First-principles data

According to HSE06, V_O near the a-HfO2/a-In3GaZn2O8 interface (site with 2 Hf and 1 Zn neighbors in amorphous HfO2, 0.1 Å away from interface 2) (remark: one site in one model; one charge is only metastable; a nearby site is lower; a lower state of another sort isn't counted; a lower structure may be missing; this method missed its lab check) has a (+2/0) charge transition level above the VBM of amorphous In3GaZn2O8 of 3.83 eV, a thermodynamic transition level (+2/0), energy below the conduction band minimum of amorphous In3GaZn2O8 of -1.56 eV, a (+2/0) charge transition level above the VBM of amorphous HfO2 of 3.79 eV and a thermodynamic transition level (+2/0), energy below the conduction band minimum of amorphous HfO2 of 1.76 eV. According to HISS, V_O near the a-Al2O3/a-In3GaZn2O8 interface (distance to interface 2 = 0.6 Å, in a-In3GaZn2O8, nearest neighbors 1 × Al, 1 × Ga, 1 × In) (remark: one site in one model; a metastable level in HSE06; the glass itself may hold the carrier; the same calculation in HSE06 missed its lab check) has a (+1/0) charge transition level above the VBM of amorphous In3GaZn2O8 of 2.98 eV.